Computed values

tetragonal PbTaNO2 [P4/mmm, No. 123] / HSE06@PBE / calculated smallest direct gap: 1.450 eV
montroydite (HgO) [Pnma, No. 62], +1.5% uniaxial strain along [100], other dimensions held / HSE06@PBE / calculated smallest direct gap: 2.613 eV